{"formula": "SrTi2O5", "sg": "Cmcm", "xc": "r2SCAN", "hole mass (along c) [m_e]": 0.46, "hole mass (along a) [m_e]": 2.6}
{"formula": "ordered MgTe0.5Se0.5", "sg": "No. 8", "xc": "r2SCAN+rVV10", "hole mass (along b) [m_e]": 0.29, "hole mass (at 16° from the normal to the bc plane) [m_e]": 3.5, "hole mass (at 16° from c) [m_e]": 12}